DFT results

| Crystal | Symmetry | System | Theory | Remark | Specific surface energy [J m⁻²] | observed |
|---|---|---|---|---|---|---|
| GaAlP₂ | Pmn2₁ | (100)-oriented surface, slab thickness = 5.8 Å | rSCAN | doubtful: it includes the strain energy of another functional's geometry | 0.94 | - |
| Al₅GaN₆ | P31m | (101̄0)-oriented surface, slab thickness = 4.7 Å | SevenNet-l3i5 (machine-learned potential) | - | 2.30 | - |
| fluorite cadmium difluoride | Fm3̄m | (111)-oriented surface, slab thickness = 19.0 Å | PET-MAD-S 1.6+D3(BJ) (machine-learned potential) | - | 0.62 | - |
| Nb₂Cr₂CN | P4mm | (110)-oriented surface, slab thickness = 6.4 Å | SevenNet-l3i5 (machine-learned potential) | - | 2.00 | - |
| Y2O3 | Pccn | (010) surface, 6.1 Å film | MACE-MPA-0 (machine-learned potential) | - | 0.90 | Y2O3 (cubic, Ia-3): mean surface energy = 1.66 J/m² (surface enthalpy) |
| cupric telluride (CuTe) | Fm3̄m | (110)-oriented surface, slab thickness = 5.7 Å | PET-MAD-S 1.6 (machine-learned potential) | - | 0.52 | - |
| aluminum orthoniobate (AlNbO₄) | Cmmm | (010)-oriented surface, slab thickness = 9.7 Å | DFT (LDA) | - | 0.70 | - |
| chalcopyrite silver selenogallate | - | (110)-oriented surface, slab thickness = 6.3 Å | DFT (PBEsol) | - | 0.33 | - |
| ScVSi₄ | F222 | (110)-oriented surface, slab thickness = 4.1 Å | PET-OMat-S (machine-learned potential) | - | 1.12 | - |
| hcp elemental magnesium | - | (0001)-oriented surface, slab thickness = 7.7 Å | DFT (PBEsol) | - | 0.62 | Mg (P63/mmc): mean surface energy = 0.79 J/m² |
| CoFe | P2/c | (001)-oriented surface, slab thickness = 8.0 Å | DFT (PBEsol) | - | 2.88 | - |
| β-MoB2 | R-3m | (11-20) surface, 7.5 Å film | DFT (LDA) | doubtful: it includes the strain energy of another functional's geometry | 3.61 | - |
| RuNiGe₂ | Pmn2₁ | (010)-oriented surface, slab thickness = 16.8 Å | DFT (PBEsol) | - | 2.54 | - |
| hafnium zirconate (HfZrO₄) | Pmmn | (100)-oriented surface, slab thickness = 5.3 Å | SevenNet-l3i5 (machine-learned potential) | - | 1.60 | - |
| hexagonal GeSb2Te4 | R-3m | (10-11) surface, 7.5 Å film | PET-MAD-S 1.6 (machine-learned potential) | - | 0.21 | - |
| Co₂PBr | P6̄m2 | (112̄0)-oriented surface, slab thickness = 4.9 Å | DFT (PBE) | - | 0.53 | - |
| Ta₃Ge₅Si | C2 | (001)-oriented surface, slab thickness = 6.8 Å | DFT (PBE) | - | 1.72 | - |
| zincblende magnesium telluride | - | (110)-oriented surface, slab thickness = 16.1 Å | DFT (PBE) | - | 0.32 | - |
| TiNbRu₄Al₂ | R3̄m | (101̄0)-oriented surface, slab thickness = 5.0 Å | PET-MAD-S 1.6 (machine-learned potential) | - | 3.06 | - |
| WC-type tungsten mononitride | - | (112̄0)-oriented surface, slab thickness = 7.2 Å | PW91 | doubtful: it includes the strain energy of another functional's geometry | 1.74 | - |
| Ga₂AlSb₃ | Imm2 | (100)-oriented surface, slab thickness = 6.6 Å | DFT (LDA) | doubtful: it includes the strain energy of another functional's geometry | 0.70 | - |
| Cd₂Zn₂S₃Te | P3m1 | (112̄0)-oriented surface, slab thickness = 6.1 Å | PET-OMAD-S+D3(BJ) (machine-learned potential) | - | 0.49 | - |
| PtNiGeSi | P4mm | (110)-oriented surface, slab thickness = 9.4 Å | DFT (PBEsol) | - | 0.85 | - |
| InGaPSb | R3m | (112̄0)-oriented surface, slab thickness = 6.3 Å | MACE-MPA-0 (machine-learned potential) | - | 0.31 | - |